DFT results

1. BaIrP (space group P213), r2SCAN structure: r2SCAN + SOC + Boltzmann transport with a constant mean free path (remark: the same calculation in r2SCAN missed its lab check) weak-field ordinary Hall coefficient at 295 K 9.10 ×10⁻¹⁰ m³/C
2. SiOₓ glass (x = 1.75, simulated as Si$_{40}$O$_{70}$), reaction Si-O + H2O → Si-OH + H-O of one molecule with one Si-O bond, one site chosen for a low-lying TS, d(Si–O) = 1.63 Å, ∠Si–O–Si = 137°, 4 O on the attacked Si, 2 Si on the leaving O: transition-state theory on r2SCAN+rVV10 (remark: not checked against measurements; the glass is a bond-switching model; no tunnelling or back reaction) base-10 logarithm of the ZPE-inclusive rate prefactor in s⁻¹ at 900 °C 11.7
3. SiH$_2$F$_2$* decomposition to SiHF$_2$* + H* on PtSi(011): non-spin-polarized r2SCAN+rVV10//rev-vdW-DF2 (remark: the same calculation in rev-vdW-DF2 missed its lab check; these minima needn't be the lowest) forward barrier height from the neighboring reactant-side minimum to the saddle point 0.215 eV, reverse E$_a$ from the product-side minimum next to the TS 1.813 eV
4. interstitial H in amorphous InGaZnO4 (cooled at 3 K/ps), 168-atom sample no. 1, Fermi level at the conduction band minimum, against ½H2: HISS (remark: a learned potential made the glass; the activation energy is too high, to judge by measurements; corrected for the glass's own relaxation) formation plus migration energy for long-range diffusion, from the lowest-energy site, charge state +1 0.74 eV